## Mn$_3$Fe$_2$Ni$_2$ (Imm2, No. 44), under an applied pressure of 20 GPa
MACE-MPA-0 (machine-learned potential) results
volume: 10.1 Å³ per atom

## α-AgAlO$_2$, ε_[11$\bar{2}$0] = -0.75%, uniaxial
DFT (LDA) results
electron effective mass: 0.51 electron masses

## MgGa$_2$SiN$_4$ (I$\bar{4}$2m, No. 121)
TASK results
electron effective mass: 0.29 electron masses

## BeMg$_3$SeTe$_3$ (Amm2, No. 38)
DFT-r2SCAN results
remark: without LO-TO splitting
highest zone-center phonon: 432 cm⁻¹

## Au$_2$Ag$_3$ (Immm, No. 71)
DFT-r2SCAN results
longest distance from Ag to its first shell of neighbours: 2.920 Å

## TiPt$_2$Al$_5$ (I4/mmm, No. 139), ε_[100] = -2.4%, uniaxial
r²SCAN+SOC results
density of states within about 0.2 eV of the Fermi level: 0.280 states/eV per atom

## Sr$_4$Sc$_2$C (I4$_1$/amd, No. 141), under an applied pressure of 1.5 GPa
DFT-r2SCAN results
lattice constant a: 5.423 Å
lattice constant c: 32.97 Å
density: 3.100 g/cm³
mean distance to the nearest neighbour: 2.822 Å
shortest distance from C to its first shell of neighbours: 2.613 Å
longest distance from C to its first shell of neighbours: 2.719 Å

## Ba$_4$SbTe$_2$I (F222, No. 22)
DFT-PBEsol results
remark: doubtful: it relaxed to a cell whose proportions differ from the given one's by over 8%
theoretical band gap: 0.21 eV

## LiLuNiPb (F-43m), +1.5% biaxial strain in the (001) plane, other dimensions held
DFT-r2SCAN results
remark: doubtful
electron effective mass: 0.63 electron masses

## La$_4$Zn$_2$Al (R$\bar{3}$m, No. 166)
DFT-PBEsol results
density of states within about 0.2 eV of the Fermi level: 1.008 states/eV per atom
shear modulus (Hill average): 8.92 GPa
Young's modulus (Hill average): 24.98 GPa
elastic constant C11: 57.69 GPa
elastic constant C12: 49.67 GPa
elastic constant C13: 17.86 GPa

## AuCuSe (Cmcm, No. 63)
MACE-MPA-0 (machine-learned potential) results
formation energy: -0.06 eV per atom

## IrNiPd4 (No. 38)
DFT-PBEsol results
density of states within about 0.2 eV of the Fermi level: 1.876 states/eV per atom
spin polarisation near the Fermi level: -33.86 %
largest spin moment on one atom: 0.881 μB

## CdBe$_3$S$_3$Se (Pmm2, No. 25)
DFT-PBEsol results
formation energy: -0.86 eV per atom

## BaIr2BAs (I4mm), +5.4% shear strain between [110] and [001]
DFT-r2SCAN results
theoretical band gap: 0.00 eV

## PdHg6 (R-3m)
PET-OMat-S (machine-learned potential) results
volume: 31.1 Å³ per atom

## Ba2MnO3 (P-3m1)
DFT-HSE06 results
remark: doubtful: two programs disagree under PBEsol
lattice constant a: 3.646 Å